crystal & case & theory & remark & quadrupole coupling C_Q of ⁷¹Ga [MHz] \\
\hline
amorphous oxide of Ga and Zn in the atomic ratio 1:5 & Ga atom (bonded to 4 O; 3.30 Å from the defect) at interstitial H (charge -1; as H on metal; nearest metals Zn at 1.6 Å, Zn at 1.7 Å, Zn at 2.8 Å, Zn at 3.1 Å and Zn at 3.2 Å) & HSE06 on r²SCAN geometries & such values missed their lab check; a learned potential made the glass; usually not the lowest form at this charge; includes a lasting rearrangement of the glass & 12.8 \\